DFT results

indium gallium aluminum nitride InGaAl2N4 (C2/m), at a pressure of 8 GPa
functional: MACE-MPA-0 (machine-learned potential)
lowest optical phonon frequency at Γ (imaginary shown as negative): 120.8 1/cm

intermetallic SrLaZnIn (F$\bar{4}$3m)
functional: GGA-PBEsol
elastic tensor component C$_{44}$: 30.02 GPa
isotropically averaged Drude plasma energy: 2.498 eV
ρ × λ (directional average): 31.21 10⁻¹⁶ Ω m²
ν$_{VRH}$: 0.266
longitudinal sound velocity v$_l$ (polycrystalline): 3.521 km s⁻¹
transverse elastic wave velocity in the polycrystal: 1.989 km s⁻¹